{"compound": "LiH4WNS4", "space_group": "I-4", "method": "HSE06+D3(BJ)", "calculated Eg [eV]": 2.6}
{"compound": "h-boron nitride", "space_group": "P63/mmc", "system": "-0.5% uniaxial strain along [11-20]", "experiment": "unstrained BN (hexagonal, P63/mmc): band gap 6.4 eV (approximate)", "method": "HSE06", "calculated Eg [eV]": 5.5}